Relaxed structures from a DFT study of the aqueous cleavage of the Al-N bond of Al(OH)2(H2O)-NH2 (a cluster model of AlN) by HF; 3 further explicit waters

They can include metastable forms and fragments. Learned potentials proposed many of the starting structures.

The reactants' complex (1 Al, 1 F, 13 H, 1 N and 6 O atoms, singlet), relaxed in B3LYP-D4 in a continuum of water:
22
pbc="F F F"
O -0.678 -0.738 -1.342
Al -0.042 -1.098 0.289
O 0.369 -2.737 0.801
O 0.151 0.296 1.461
N -1.941 -1.313 0.966
F -1.264 2.17 1.339
O 1.931 1.713 -1.316
O -0.794 2.01 -1.371
O 1.855 -0.714 -0.275
H -0.032 -0.797 -2.059
H 1.286 -3.021 0.693
H 1.052 0.628 1.59
H -0.6 1.284 1.421
H -1.985 -1.5 1.972
H -2.42 -2.092 0.505
H -2.518 -0.483 0.8
H 2.338 2.359 -0.719
H 0.964 1.94 -1.332
H -0.863 1.021 -1.406
H -1.037 2.219 -0.444
H 1.962 0.199 -0.688
H 2.266 -1.347 -0.885

The products' complex (1 Al, 1 F, 13 H, 1 N and 6 O atoms, singlet), relaxed in B3LYP-D4 in a continuum of water:
22
pbc="F F F"
O -1.266 0.879 1.65
Al -0.151 2.004 0.88
O -0.641 2.205 -0.804
O 1.48 1.33 0.928
N 1.658 -0.941 -0.644
F -0.171 3.522 1.683
O 0.254 -2.972 0.821
O -1.812 -1.324 0.151
O -0.639 -0.124 -2.125
H -1.118 0.659 2.58
H -1.449 2.708 -0.978
H 2.216 1.934 0.76
H 1.319 -1.753 -0.086
H 0.967 -0.753 -1.396
H 1.693 -0.086 -0.028
H 2.579 -1.139 -1.042
H -0.557 -2.425 0.644
H 0.381 -2.931 1.781
H -1.515 -1.021 -0.733
H -1.65 -0.533 0.731
H -0.671 0.791 -1.724
H -0.906 -0.03 -3.05

An intermediate (1 Al, 1 F, 13 H, 1 N and 6 O atoms, singlet), relaxed in B3LYP-D4 in a continuum of water:
22
pbc="F F F"
O -0.644 0.05 -1.586
Al 0.124 -1.204 -0.571
O 0.479 -0.903 1.152
O 1.925 -0.474 -1.045
N -1.651 -2.04 -0.005
F 0.586 -2.685 -1.344
O -0.429 2.389 -0.208
O -0.999 1.087 2.208
O 2.251 2.028 -0.274
H -1.588 -0.048 -1.764
H 1.376 -0.613 1.365
H -2.246 -1.394 0.523
H 2.105 0.476 -0.761
H -1.501 -2.852 0.601
H -2.212 -2.372 -0.796
H 2.173 -0.534 -1.981
H -0.698 2.068 0.684
H -0.549 1.582 -0.776
H -1.916 0.785 2.279
H -0.493 0.303 1.854
H 1.287 2.265 -0.179
H 2.621 2.088 0.62
